ωB97M-V/SMD//B3LYP-D4 run on Zr–O bond cleavage in ZrF3-OZr(OH)3 (a cluster model of ZrO2) by H3PO4 in aqueous solution, 3 further explicit waters, etchant at 1 mol/L, a path on which the metal first binds the new group (remark: this method missed its lab check; the metal has fewer neighbors than in many solids, so may react far more easily than its film; the metal may hold too few waters; ωB97M-V's barriers on metals are below measured ones; forms with a further bridge, which can be much lower, were left out) finished: continuum solvation part of the Gibbs energy barrier at 25 °C = -106.1 kJ/mol, zero-point part of the Gibbs energy barrier at 25 °C = -3.9 kJ/mol, entropic (-TΔS) part of the Gibbs energy barrier at 25 °C = -0.8 kJ/mol
r2SCAN-D4/SMD//B3LYP-D4 with no outer waters run on aqueous conversion of [CoBr2(H2O)4] (octahedral, quartet) to [CoBr2(H2O)3] (trigonal bipyramidal, quartet), balanced by liquid water (remark: not checked against measurements) finished: standard Gibbs energy change at 25 °C = -3.2 kJ/mol
r2SCAN+rVV10 run on TiO2-terminated tetragonal SrTiO3 (001), bare before modification, with 5.0 O/nm² substituted by 2 F each, 1.21 nm² cell (remark: a rebuilt layer, which a real surface needn't reach; the slab may be too thin) finished: mean Bader charge before the modification (lifted surface Sr bonded to 8 F of the added atoms) = 1.62 e, mean Bader charge after the modification (lifted surface Sr bonded to 8 F of the added atoms) = 1.75 e
r2SCAN with a full core hole run on In-Ga-Zn oxide (amorphous, 1:1:2 metal atomic ratio), O atom (neighbours Ga at 1.82 Å (which has 4 O), Zn at 2.06 Å (4 O), Zn at 2.06 Å (4 O), Zn at 2.07 Å (4 O)), defect-free, quenched sample 7, 1 eV broadening, energy scale calibrated to ZnO's measured peak (remark: such values missed their lab check; a learned potential made the glass) finished: onset of the O K-edge absorption (where the cross-section reaches 0.25 Mb) = 532.29 eV, centroid of the O K-edge absorption (over 528 to 548 eV) = 538.87 eV, peak energy of the O K-edge absorption (1st of 3 peaks) = 534.8 eV, peak energy of the O K-edge absorption (2nd of 3 peaks) = 539.5 eV, peak energy of the O K-edge absorption (3rd of 3 peaks) = 544.0 eV
DD-PBE0 on HSE06 geometries run on MgO (Fm-3m), N on O's site next to Na on Mg's site, charge +1, spin 1/2, about Cs symmetry, nucleus: O with 6 Mg at 2.09 to 2.15 Å, 2.71 Å from the atom with the most spin, mean of 2 alike (remark: this charge is never the stable one; the sign means little, as η is near 1) finished: quadrupole coupling eQVzz/h of ¹⁷O = -0.81 MHz
PBEsol at r2SCAN's lattice run on aluminum arsenide, O_As–O_As, charge +2, C2v symmetry, local vibrational mode: the 3rd highest of 10 found about its light atoms, shared by the defect's O and O (remark: further local modes may be missing) finished: harmonic wavenumber (64-site cell, one k-point) = 468 cm-1
TASK run on interstitial C near the interface of amorphous HfO2 on amorphous InGaZn4O7, 1.1 Å into the amorphous InGaZn4O7 from interface 2, bonded to 3 O at charge +4, bonded to 1 In + 2 O at charge 0 (remark: one site in one model; a metastable level in HSE06; its depth differs with its charge; the same calculation in HSE06 missed its lab check) finished: transition level above valence band of amorphous InGaZn4O7 (+3/+2) = 1.03 eV
r2SCAN+rVV10 run on free-standing ZrO2 slab (parent phase: polar orthorhombic Pca21, orientation: (110), cation layers: 8), polar axis c, with 1 × (3 O replaced by 2 N) on each face per 37 Å² cell (remark: not checked against measurements) finished: polar displacement in the film's middle as a share of the bulk's (along the bulk's direction) = 77 %, polar displacement of the cations relative to the anions in the film's middle (in-plane magnitude) = 0.222 Å